First-principles data

Within r2SCAN meta-GGA, tetragonal Cu<sub>15</sub>Al<sub>4</sub> (P4/mmm) (+4.5% biaxial strain parallel to (001)) is found to have a lattice constant a of 3.775 Å, a lattice constant c of 16.55 Å, a density ρ of 7.473 g/cm³, an average distance from each atom to its closest neighbor of 2.498 Å, a minimum distance from Cu to its nearest neighbors of 2.390 Å and a d<sub>max</sub> from Cu to its first coordination shell of 2.669 Å.
tetragonal Rb<sub>2</sub>Zr<sub>2</sub>O<sub>5</sub> (P4/mmm) was studied in DFT (PBEsol), where its lattice constant a equals 4.055 Å, its lattice constant c equals 9.007 Å, its density ρ equals 4.858 g/cm³ and its average distance from each atom to its closest neighbor equals 2.231 Å.